Calculated properties

Formula & Method & Remark & Thermochemical threshold energy at 0 K [eV] \\
\hline
the gas-phase dissociative ionization e⁻ + Sn(OH) → Sn + OH⁺ + 2 e⁻ & r2SCAN-D4//ωB97X-D3(BJ) & not checked against measurements; an atom's spin-orbit lowering may be too small & 16.71 \\